HfNbCoSi2 (C2/m) | MACE-MPA-0 (machine-learned potential) | shear modulus (Hill average): 98.78 GPa | Young's modulus (Hill average): 252.6 GPa | Poisson's ratio (Hill average): 0.278 | longitudinal speed of sound in a polycrystal: 6.105 km/s | transverse speed of sound in a polycrystal: 3.383 km/s | elastic Debye temperature: 456.2 K
TiSiC2 (P-4m2) | DFT-PBEsol | shear modulus (Hill average): 72.15 GPa | Young's modulus (Hill average): 192.4 GPa | elastic constant C11: 365.8 GPa | elastic constant C12: 59.39 GPa | elastic constant C13: 143.1 GPa
AuAg6Zn2 (C2/m) | PET-OMat-S (machine-learned potential) | shear modulus (Hill average): 18.77 GPa | Young's modulus (Hill average): 52.68 GPa | Poisson's ratio (Hill average): 0.403 | longitudinal speed of sound in a polycrystal: 3.320 km/s | transverse speed of sound in a polycrystal: 1.338 km/s | elastic Debye temperature: 174.9 K
LaLuCu2O5 (Cm) | MACE-MPA-0 (machine-learned potential) | shear modulus (Hill average): 45.30 GPa | Young's modulus (Hill average): 120.8 GPa | highest zone-centre vibration of the computed cell: 551.6 cm⁻¹ | Poisson's ratio (Hill average): 0.334 | longitudinal speed of sound in a polycrystal: 4.973 km/s | transverse speed of sound in a polycrystal: 2.485 km/s
cubic potassium niobium oxide | SevenNet-l3i5 (machine-learned potential) | shear modulus (Hill average): 103.2 GPa | Young's modulus (Hill average): 258.3 GPa | elastic constant C11: 378.1 GPa | elastic constant C12: 71.29 GPa | elastic constant C44: 78.70 GPa | Poisson's ratio (Hill average): 0.252 [experiment: C11 255 GPa (cubic, high-temperature cubic phase), C12 80 GPa (cubic perovskite), C44 90 GPa (cubic, high-temperature cubic phase)]
InPS3Se (P1) | DFT-PBEsol | shear modulus (Hill average): 11.92 GPa | Young's modulus (Hill average): 29.91 GPa | Poisson's ratio (Hill average): 0.255
Cs2AuCuSeS (P1) | DFT-r2SCAN | shear modulus (Hill average): 6.04 GPa | Young's modulus (Hill average): 16.12 GPa | Poisson's ratio (Hill average): 0.334 | longitudinal speed of sound in a polycrystal: 2.255 km/s | transverse speed of sound in a polycrystal: 1.125 km/s | elastic Debye temperature: 112.8 K
Bi2Te2O7 (C2/m) | DFT-PBEsol | shear modulus (Hill average): 23.84 GPa | Young's modulus (Hill average): 58.87 GPa | Poisson's ratio (Hill average): 0.235 | longitudinal speed of sound in a polycrystal: 3.057 km/s | transverse speed of sound in a polycrystal: 1.800 km/s | elastic Debye temperature: 235.2 K
YAgTe2 (P-421m) | DFT-r2SCAN | shear modulus (Hill average): 22.09 GPa | Young's modulus (Hill average): 56.99 GPa | elastic constant C11: 66.76 GPa | elastic constant C12: 33.10 GPa | elastic constant C13: 36.34 GPa | elastic constant C33: 62.29 GPa
HgTeSe2 (C2/m) | rVV10 | shear modulus (Hill average): 15.58 GPa | Young's modulus (Hill average): 40.27 GPa | Poisson's ratio (Hill average): 0.292
InGa4AsSb4 (Cm) | DFT-PBEsol | shear modulus (Hill average): 29.42 GPa | Young's modulus (Hill average): 74.19 GPa | Poisson's ratio (Hill average): 0.261 | Vickers hardness (empirical estimate): 4.443 GPa | longitudinal speed of sound in a polycrystal: 4.031 km/s | transverse speed of sound in a polycrystal: 2.294 km/s
GaAl7P4As4 (Cm) | DFT-PBEsol | shear modulus (Hill average): 43.16 GPa | Young's modulus (Hill average): 109.5 GPa | Poisson's ratio (Hill average): 0.269 | Vickers hardness (empirical estimate): 6.517 GPa
Hf2Nb2Ti3C7 (R-3m) | SevenNet-0 (machine-learned potential) | shear modulus (Hill average): 143.6 GPa | Young's modulus (Hill average): 365.5 GPa | elastic constant C11: 440.4 GPa | elastic constant C12: 157.5 GPa | elastic constant C13: 196.5 GPa | elastic constant C33: 426.0 GPa
Ca7PbO4Po4 (I-42m) | PET-MAD-S 1.6 (machine-learned potential) | shear modulus (Hill average): 16.41 GPa | Young's modulus (Hill average): 44.75 GPa | highest zone-centre vibration of the computed cell: 443.1 cm⁻¹ | energy of mixing from Pb2OPo and Ca2OPo in the P4/nmm structure: 31.22 meV/atom | Poisson's ratio (Hill average): 0.363 | longitudinal speed of sound in a polycrystal: 3.599 km/s
Li3Hg2In3SeS7 (P1) | SevenNet-0 (machine-learned potential) | shear modulus (Hill average): 14.21 GPa | Young's modulus (Hill average): 37.59 GPa | highest zone-centre vibration of the computed cell: 325.9 cm⁻¹ | energy of mixing from Li3Hg2In3Se8 and Li3Hg2In3S8 in the P-4 structure: 4.763 meV/atom | Poisson's ratio (Hill average): 0.323 | longitudinal speed of sound in a polycrystal: 3.476 km/s
Sc4Si3GeO14 (P1) | rigid-ion Morse (force field) | shear modulus (Hill average): 78.99 GPa | Young's modulus (Hill average): 201.5 GPa | highest zone-centre vibration of the computed cell: 1080 cm⁻¹ | energy of mixing from Sc2Si2O7 and Sc2Ge2O7 in the P21/c structure: 4.239 meV/atom | Poisson's ratio (Hill average): 0.276 | longitudinal speed of sound in a polycrystal: 8.416 km/s